Computed values

formula; symmetry; method; result
Cs₂CdSnO₄; #82; r²SCAN; "NN Sn–O separation 1.96 Å; NN Cd–O separation 2.18 Å; NN Cs–O separation 2.98 Å"
PdTe2Se4; Cmmm; r2SCAN+rVV10; "NN Pd–Se separation 2.60 Å; NN Te–Se separation 2.83 Å"
CeTb₂YN₄; #10; r²SCAN; "NN Ce–N separation 2.47 Å; NN Tb–N separation 2.47 Å; NN Y–N separation 2.47 Å"
Mg₂RhAu; #123; r²SCAN; "NN Mg–Au separation 2.75 Å; NN Mg–Rh separation 2.75 Å"